DFT results

PBEsol on r2SCAN+rVV10 geometries run on short-circuited TiN(111)/Hf0.5Zr0.5O2(001)/TiN(111) capacitor with a polar Pca2_1 film and Ti-terminated electrodes, 8 cation planes thick, ordered alloy, rock-salt TiN strained to fit the film, abrupt single-domain model, polarization counted from cubic fluorite, with Hf in place of all the outermost cations at its top interface, polarized away from the top interface (remark: not checked against measurements; the film became distorted at an interface; the reference film became distorted at an interface) finished: change in electron barrier height at the top interface relative to the stoichiometric interface = -0.09 eV